Calculated properties

| Formula | System | Method | Mean lateral stress (at the highest normal stress, tension positive) [GPa] |
|---|---|---|---|
| perfect bcc lattice of molybdenum | normal tension on (110) at 0 K, lateral lattice clamped, no shear, smallest repeating cell (slip-free) | DFT-r2SCAN | 24.9 |